At the HSE06 on r2SCAN geometries level, SiGe (F-43m) with S on 3.12% of the Si sites (7.3×10²⁰ cm⁻³) (ordered alloy, periodic array of neutral dopants, at the undoped r2SCAN lattice, site symmetry -43m, no spin-orbit coupling) (remark: not checked against measurements; another form is close in energy, and other methods may prefer it; its carriers are neither clearly free nor bound) shows an energy of the conduction valley at L relative to the band edge (undoped host) of 0.427 eV.
At the r2SCAN ΔSCF on r2SCAN+rVV10 geometries level, a P atom (in Cl2P; bonded to 2 Cl, and to Si of the surface) of reacted PCl3 (split into Cl2P (on Si) and Cl (on Si)) on Si(100)-(2×1), with one OH and one H on each dimer, and every OH on the same side of the row (coverage 0.85 per nm²) (remark: its lab check passed, but had no case like this; the surface is metastable, as it has a lower form; other products may be lower; less sure, as electrons probably drifted into a level that the hole pulls down) shows a core-level P 2p3/2 binding energy (from the vacuum level of the adsorbate-free surface, calibrated to one measured line) of 136.02 eV.
At the r2SCAN level, O_i in a-Ga-Zn-O (Ga:Zn = 1:2) (at a site where it rests at charge 0 as a peroxide ion, with O bonded to Zn at 1.97 Å, Ga at 2.21 Å, Zn at 2.24 Å, and O bonded to Zn at 1.93 Å, Zn at 2.00 Å) (remark: a learned potential made the glass; not checked against measurements, and a related check on crystals missed; the RPA puts such levels lower in energy; one site in one model; includes a lasting rearrangement of the glass) shows a transition level below conduction band (0/-2) of 1.29 eV.
According to rev-vdW-DF2, bond cleavage in N₂O* to yield N₂* and O* on Rh(111) with an acetylacetonate adlayer of 1.9 ligands nm⁻² (1.57 nm² cell, acac: acetylacetonate) (remark: this method missed its lab check on clean surfaces' barriers; the clean surface's cell may differ in width) has an energy of the transition state less that on the clean surface, both relative to the gas of -0.15 eV.
At the r2SCAN+rVV10 level, an isolated O₂ molecule on free-standing graphene with a di-vacancy rimmed by 4 substitutional O atoms (remark: r2SCAN+rVV10 missed its lab check on the few such cases measured) shows an energy relative to the free gas (at the transition state for passing through) of 3.78 eV, an adsorption energy (in its physisorption well, negative if bound) of -0.146 eV and a barrier to pass through the sheet from its physisorption well of 3.93 eV.
According to r2SCAN+rVV10, a C atom (in C8H17Cu2N2; bonded to H, N and 2 C; one of 2 alike) of the adsorbed product of the step O-H* + [Cu(iPr-amd)]2 → O-Cu2(iPr-amd)* + HiPr-amd (iPr-amd = N,N'-diisopropylacetamidinato) on hydroxyl-terminated α-Al₂O₃(0001) at a bridging OH coverage of 15.3 nm⁻² (surface coverage 0.73 nm⁻²) (remark: the product may have lower forms) has a bond length C-H of 1.09 Å, a bond length C-N of 1.46 Å, a bond length C-C of 1.53 Å and a height above the adsorbate-free surface's top heavy atom of 4.2 Å.
At the r2SCAN level, a near-interface O vacancy with 2 Y replacing 2 adjacent Hf, for monoclinic HfO₂(001) on amorphous SiO₂ (0.7 Å inside the m-HfO₂ layer, measured from interface 1) (remark: one site in one model; shallow levels aren't counted) shows a stable charge with the Fermi level at the VBM of monoclinic HfO2 of 0.00 e and a stable charge with the Fermi level at the CBM of monoclinic HfO2 of -1 e.
At the PBEsol on rescaled r2SCAN geometries level, the Si-F pair (Si on Mo's site and F off-centre on a vacant Mo site) in Mo (space group Im-3m) (108-site supercell) (remark: not checked against measurements; may include binding to the vacancy beside F; only an order of magnitude, with no vibrational entropy) shows a log10 of the equilibrium pairing constant (the pairs' concentration over the product of the lone atoms', all per host atom, in dilute solution at 100 °C) of 5.0 and a log10 of the equilibrium pairing constant (the pairs' concentration over the product of the lone atoms', all per host atom, in dilute solution at 400 °C) of 3.1.